Formula  Case  Method  Remark  Initial-state ΔBE(Zn 1s) vs. the Zn mean in the defect-free film [eV]  Initial-state zinc 1s core-electron binding energy minus that of the same atom without the defect [eV]
glassy InGaZnO₄  Zn atom (bonded to 5 O; 3.87 Å from the defect) at an O vacancy (charge 0; the missing O was bonded to 2 In, 1 Ga and 1 Zn; nearest metals In at 2.0 Å, In at 2.1 Å, Ga at 2.4 Å, Zn at 2.4 Å and In at 3.2 Å)  r2SCAN  not checked against measurements; a learned potential made the glass; with the core hole its sign may differ  -0.47  0.07